Calculated properties

According to DFT-r2SCAN, CsHf2(PO4)3 in R-3c (at 600 K) has a size of cubic forces relative to harmonic forces in per cent for classical thermal motion of 18, a four-phonon percentage of the total scattering rate of heat-carrying phonons of 30 and a percentage contribution of tunneling to thermal conductivity of 42. At the DFT-r2SCAN level, Cr8 Cu3 Se16 Zn1 in #160 (temperature: 600 K) shows a size of cubic forces relative to harmonic forces in per cent for classical thermal motion of 27, a four-phonon percentage of the total scattering rate of heat-carrying phonons of 12 and a percentage contribution of tunneling to thermal conductivity of 7. At the r2SCAN+U level, Al1 Cr1 O6 Sb1 in #102 (temperature: 300 K) shows a size of cubic forces relative to harmonic forces in per cent for classical thermal motion of 12, a four-phonon percentage of the total scattering rate of heat-carrying phonons of 2 and a percentage contribution of tunneling to thermal conductivity of 3. At the DFT-r2SCAN level, GaTiSbO6 in P42nm (at 300 K) shows a size of cubic forces relative to harmonic forces in per cent for classical thermal motion of 14, a four-phonon percentage of the total scattering rate of heat-carrying phonons of 4 and a percentage contribution of tunneling to thermal conductivity of 4. At the r2SCAN+rVV10 level, BaSr2S3 in Immm (at 300 K) shows a size of cubic forces relative to harmonic forces in per cent for classical thermal motion of 18, a four-phonon percentage of the total scattering rate of heat-carrying phonons of 7 and a percentage contribution of tunneling to thermal conductivity of 2. According to DFT-r2SCAN, LuNbO₄ (lutetium niobate) in #13 (temperature: 300 K) has a size of cubic forces relative to harmonic forces in per cent for classical thermal motion of 14, a four-phonon percentage of the total scattering rate of heat-carrying phonons of 5 and a percentage contribution of tunneling to thermal conductivity of 7. At the DFT-r2SCAN level, CuZnF6 in R-3 (at 300 K) shows a size of cubic forces relative to harmonic forces in per cent for classical thermal motion of 21, a four-phonon percentage of the total scattering rate of heat-carrying phonons of 8 and a percentage contribution of tunneling to thermal conductivity of 7. At the DFT-r2SCAN level, As2 Ca1 Hf1 O8 in #119 (temperature: 600 K) shows a size of cubic forces relative to harmonic forces in per cent for classical thermal motion of 20, a four-phonon percentage of the total scattering rate of heat-carrying phonons of 10 and a percentage contribution of tunneling to thermal conductivity of 14. According to DFT-r2SCAN, Hf2Pt2InBi in I-42d (at 300 K) has a size of cubic forces relative to harmonic forces in per cent for classical thermal motion of 14, a four-phonon percentage of the total scattering rate of heat-carrying phonons of 4 and a percentage contribution of tunneling to thermal conductivity of 2. According to DFT-r2SCAN, Be4 O7 Te1 in #216 (temperature: 300 K) has a size of cubic forces relative to harmonic forces in per cent for classical thermal motion of 13, a four-phonon percentage of the total scattering rate of heat-carrying phonons of 3 and a percentage contribution of tunneling to thermal conductivity of 1. At the DFT-r2SCAN level, Cl1 Lu1 O4 W1 in #2 (temperature: 300 K) shows a size of cubic forces relative to harmonic forces in per cent for classical thermal motion of 14, a four-phonon percentage of the total scattering rate of heat-carrying phonons of 12 and a percentage contribution of tunneling to thermal conductivity of 9. At the r2SCAN+U level, Ba1 Fe2 O14 P4 in #2 (temperature: 600 K) shows a size of cubic forces relative to harmonic forces in per cent for classical thermal motion of 18, a four-phonon percentage of the total scattering rate of heat-carrying phonons of 15 and a percentage contribution of tunneling to thermal conductivity of 26. According to r2SCAN+rVV10, Ag2 Mn1 P2 S6 in #15 (temperature: 300 K) has a size of cubic forces relative to harmonic forces in per cent for classical thermal motion of 17, a four-phonon percentage of the total scattering rate of heat-carrying phonons of 29 and a percentage contribution of tunneling to thermal conductivity of 14. At the r2SCAN+rVV10 level, NiAs-type magnesium telluride (temperature: 300 K) shows a size of cubic forces relative to harmonic forces in per cent for classical thermal motion of 21, a four-phonon percentage of the total scattering rate of heat-carrying phonons of 8 and a percentage contribution of tunneling to thermal conductivity of 5. According to r2SCAN+rVV10, BaSrZnP2 in Cmc21 (at 300 K) has a size of cubic forces relative to harmonic forces in per cent for classical thermal motion of 18, a four-phonon percentage of the total scattering rate of heat-carrying phonons of 13 and a percentage contribution of tunneling to thermal conductivity of 9. At the r2SCAN+rVV10 level, La3 S6 Y1 in #148 (temperature: 600 K) shows a size of cubic forces relative to harmonic forces in per cent for classical thermal motion of 26, a four-phonon percentage of the total scattering rate of heat-carrying phonons of 9 and a percentage contribution of tunneling to thermal conductivity of 15. At the DFT-r2SCAN level, Ca1 Ge1 O6 Se1 in #149 (temperature: 300 K) shows a size of cubic forces relative to harmonic forces in per cent for classical thermal motion of 11, a four-phonon percentage of the total scattering rate of heat-carrying phonons of 3 and a percentage contribution of tunneling to thermal conductivity of 1. At the r2SCAN+U level, Ca2CoTeO6 in P21/c (at 300 K) shows a size of cubic forces relative to harmonic forces in per cent for classical thermal motion of 14, a four-phonon percentage of the total scattering rate of heat-carrying phonons of 9 and a percentage contribution of tunneling to thermal conductivity of 9. According to DFT-r2SCAN, anti-CdI2-type tantalum hemicarbide (temperature: 600 K) has a size of cubic forces relative to harmonic forces in per cent for classical thermal motion of 15, a four-phonon percentage of the total scattering rate of heat-carrying phonons of 25 and a percentage contribution of tunneling to thermal conductivity of 0.00. At the DFT-r2SCAN level, TiRhSn in Cm (at 600 K) shows a size of cubic forces relative to harmonic forces in per cent for classical thermal motion of 21, a four-phonon percentage of the total scattering rate of heat-carrying phonons of 7 and a percentage contribution of tunneling to thermal conductivity of 3. At the DFT-r2SCAN level, As2 La1 O8 Y1 in #82 (temperature: 300 K) shows a size of cubic forces relative to harmonic forces in per cent for classical thermal motion of 14, a four-phonon percentage of the total scattering rate of heat-carrying phonons of 3 and a percentage contribution of tunneling to thermal conductivity of 4. At the DFT-r2SCAN level, Ca3 O8 Ta2 in #64 (temperature: 300 K) shows a size of cubic forces relative to harmonic forces in per cent for classical thermal motion of 16, a four-phonon percentage of the total scattering rate of heat-carrying phonons of 4 and a percentage contribution of tunneling to thermal conductivity of 9. At the DFT-r2SCAN level, Mg3 Mo1 O6 in #146 (temperature: 300 K) shows a size of cubic forces relative to harmonic forces in per cent for classical thermal motion of 16, a four-phonon percentage of the total scattering rate of heat-carrying phonons of 5 and a percentage contribution of tunneling to thermal conductivity of 7. At the r2SCAN+rVV10 level, HgCdTe2 in Pnma (at 300 K) shows a size of cubic forces relative to harmonic forces in per cent for classical thermal motion of 27, a four-phonon percentage of the total scattering rate of heat-carrying phonons of 33 and a percentage contribution of tunneling to thermal conductivity of 26.